* Sr4Ir2O9 [P-3m1]: PBEsol volume 14 Å3/atom
* ordered CoSi0.75Ge0.25 [Cm, no. 8]: PET-OMat-S (machine-learned potential) volume 12 Å3/atom
* Pt3Li intermetallic [R-3m, no. 166]: MACE-MPA-0 (machine-learned potential) volume 14 Å3/atom
* ordered Cd0.75Zn0.25S [R3m, no. 160]: PBEsol volume 23 Å3/atom